Q: What does r2SCAN+rVV10 on rescaled r2SCAN geometries give for the O interstitial (O_i) in hexagonal B2Zr (space group P6/mmm, no. 191) (under 1 bar each of H2O and H2, if no compound forms) (remark: not checked against measurements)?
A: The log₁₀ c_eq (dissolved O atoms per host atom, T = 100 °C) is -50.0, the log₁₀ c_eq (dissolved O atoms per host atom, T = 400 °C) is -28.7 and the log₁₀ c_eq (dissolved O atoms per host atom, T = 800 °C) is -18.6.